| Crystal | Symmetry | Case | Method | Formation energy of a 5 nm particle, from slabs that a learned potential relaxed and DFT didn't [eV per atom] |
|---|---|---|---|---|
| orthorhombic Fe-Co-Ga-Bi compound Fe4Co2GaBi2 | No. 63 | - | r²SCAN, with faces that a learned potential relaxed and DFT didn't | 0.270 |
| monoclinic Nd5GaGe2O13 | No. 11 | - | r²SCAN, with faces that a learned potential relaxed and DFT didn't | -2.878 |
| cubic ordered RbTe0.5Se1.5 | No. 198 | - | r²SCAN+rVV10, with faces that a learned potential relaxed and DFT didn't | -0.746 |
| tetragonal Rb2Mg7Te8 (rubidium magnesium telluride) | No. 115 | face: (1 1 9) | r²SCAN+rVV10, with faces that a learned potential relaxed and DFT didn't | -0.952 |
| tetragonal Ti4GeBi2 | No. 140 | - | r²SCAN, with faces that a learned potential relaxed and DFT didn't | -0.215 |
| Na3SF | Im-3 | - | r²SCAN, with faces that a learned potential relaxed and DFT didn't | -1.866 |
| LiNb6N3S6 | P-31m | - | r²SCAN, with faces that a learned potential relaxed and DFT didn't | -1.164 |
| tetragonal Ga-Sn-Bi compound GaSn2Bi | No. 122 | face: (0 0 1) | r²SCAN+rVV10, with faces that a learned potential relaxed and DFT didn't | 0.206 |